Calculated properties

When Au5InSb2 (P21/m, monoclinic) is calculated with SOGGA, the density of states N(E) averaged over approximately E_F ± 0.4 eV is 0.363 states/eV per atom.